Sc₅HfN₅ (scandium hafnium nitride) [C2/m], (201) surface; r2SCAN meta-GGA; E_surf: 1.76 J/m²
Cu3Au-type PaIr₃ (111) surface; r2SCAN meta-GGA; E_surf: 2.30 J/m²
CaBi₄O₉ (calcium bismuth oxide) [Cmc2₁], (310) surface; r2SCAN meta-GGA (remark: may be polar); E_surf: 0.81 J/m²
CoGa15Si16O48 [P31m], (0001) surface; r2SCAN meta-GGA; E_surf: 1.08 J/m²